Computed values

- SiPN3 (space group Cc): r²SCAN averaged LO-phonon energy E$_{LO}$ 116 meV
- Ga$_{3}$AlSb$_{4}$ (space group P$\bar{4}$3m), Sb 3d5/2 core level: HSE06 binding energy relative to the valence band maximum 524.88 eV
- Fe$_{12}$O$_{13}$ (space group P1), at 600 K: r2SCAN+U upper cut-off frequency enclosing 50% of the integrated spectral thermal conductivity κ(ω) 69 cm-1, upper cut-off frequency enclosing 90% of the integrated spectral thermal conductivity κ(ω) 158 cm-1
- CeSiO4 (space group I41/amd), at 600 K: r²SCAN upper cut-off frequency enclosing 50% of the integrated spectral thermal conductivity κ(ω) 77 cm-1, upper cut-off frequency enclosing 90% of the integrated spectral thermal conductivity κ(ω) 277 cm-1
- Cu$_{2}$ZrTe$_{2}$S (space group C2/m), at 300 K: r²SCAN phonon thermal conductivity along the a axis 2.5 W m-1 K-1, κ$_{L}$,b 4.4 W m-1 K-1, phonon thermal conductivity parallel to c 1.7 W m-1 K-1
- half-Heusler MgCuBi: r²SCAN average linear thermal expansion coefficient at 100 K 12.9 10⁻⁶/K, average linear thermal expansion coefficient at 200 K 16.7 10⁻⁶/K, average linear thermal expansion coefficient at room temperature 17.6 10⁻⁶/K, average linear thermal expansion coefficient at 400 K 18.0 10⁻⁶/K, average linear thermal expansion coefficient at 500 K 18.2 10⁻⁶/K, average linear thermal expansion coefficient at 700 K 18.4 10⁻⁶/K
- MnVO4 (space group Imma): r2SCAN+U formation energy from the elements -2.20 eV per atom
- CuGaCl$_{4}$ (space group P$\bar{4}$2c), electron transport: r2SCAN + SOC thermopower at room temperature for a doping level of 1e+18 cm⁻³ -407 μV K⁻¹, thermopower at room temperature for a doping level of 1e+19 cm⁻³ -216 μV K⁻¹, thermopower at room temperature for a doping level of 1e+20 cm⁻³ -71 μV K⁻¹
- Sr2MgSb2 (space group Cmc21): r2SCAN+rVV10 and r2SCAN vibrational frequency with the highest IR intensity 136 cm-1, integrated IR intensity (strongest peak) 223 km/mol, total IR intensity 1140 km/mol, maximum polar-mode LO frequency ω$_{LO}$ 272 cm-1
- Bi$_{3}$O$_{4}$F (space group P2/c), electron transport: HSE06 + SOC thermopower at room temperature for a doping level of 1e+18 cm⁻³ -429 μV K⁻¹, thermopower at room temperature for a doping level of 1e+19 cm⁻³ -237 μV K⁻¹, thermopower at room temperature for a doping level of 1e+20 cm⁻³ -86 μV K⁻¹, thermopower at room temperature for a doping level of 1e+21 cm⁻³ -49 μV K⁻¹
- Ta$_{2}$PtSe$_{7}$ (space group C2/m), hole-type charge carriers: r2SCAN + SOC (remark: The undoped crystal's own electrons and holes change the coefficient by 10 μV/K or more up to 10²⁰ per cm³ at 300 K, up to 10²¹ at 600 K and up to 10²¹ at 900 K, and the second set's often at heavier doping and lower temperature too. Those values, of which some even have their sign reversed, hang on the overlap, and on giving electrons and holes the same relaxation time. r2SCAN can close a real gap. HSE06 gives these bands no gap) (S²σ/τ)_max at room temperature 1.2 ×10¹⁰ W/(m K² s), (S²σ/τ)_max at T = 600 K 2.8 ×10¹⁰ W/(m K² s), (S²σ/τ)_max at T = 900 K 3.8 ×10¹⁰ W/(m K² s)
- Bi3AsTe3 (space group P21/m), electrons: r2SCAN + SOC (remark: The undoped crystal's own electrons and holes change the coefficient by 10 μV/K or more up to 10²⁰ per cm³ at 300 K, up to 10²⁰ at 600 K and up to 10²⁰ at 900 K, and the second set's often at heavier doping and lower temperature too. Those values hang on the overlap, and on giving electrons and holes the same relaxation time. r2SCAN can close a real gap. HSE06 gives these bands no gap) (S²σ/τ)_max at room temperature 18 ×10¹⁰ W/(m K² s), (S²σ/τ)_max at T = 600 K 52 ×10¹⁰ W/(m K² s), (S²σ/τ)_max at T = 900 K 74 ×10¹⁰ W/(m K² s)
- Ba$_{3}$ZnRu$_{2}$O$_{9}$ (space group P6$_{3}$/mmc), at 600 K: r²SCAN third- to second-order force ratio F$_{3}$/F$_{2}$ in percent at classical thermal displacements 24, four-phonon scattering as a percentage of all scattering of heat-carrying phonons 15, coherences' conductivity κ$_{C}$ as a percentage of total lattice thermal conductivity 30
- YOS (space group Cmce): r²SCAN vibrational Helmholtz energy A$_{vib}$ at 50 K 52 meV/atom, vibrational Helmholtz energy A$_{vib}$ at 100 K 50 meV/atom, vibrational Helmholtz energy A$_{vib}$ at 200 K 38 meV/atom, vibrational Helmholtz energy A$_{vib}$ at 298 K 18 meV/atom, vibrational Helmholtz energy A$_{vib}$ at 600 K -82 meV/atom, vibrational Helmholtz energy A$_{vib}$ at 1000 K -273 meV/atom
- chalcopyrite InGaAs$_{2}$, hole-type charge carriers: HSE06 + SOC thermopower at room temperature for a doping level of 1e+18 cm⁻³ 436 μV K⁻¹, thermopower at room temperature for a doping level of 1e+19 cm⁻³ 244 μV K⁻¹, thermopower at room temperature for a doping level of 1e+20 cm⁻³ 95 μV K⁻¹, thermopower at room temperature for a doping level of 1e+21 cm⁻³ 38 μV K⁻¹
- YMoB$_{4}$ (space group Pbam): r²SCAN wavenumber shift per unit pressure of the highest-lying mode 5.7 cm-1/GPa, Grüneisen constant of the highest-frequency vibration 1.45, minimum mode Grüneisen parameter γ$_{min}$ (ω ≥ 50 cm-1) 0.85, elastic bulk modulus 220 GPa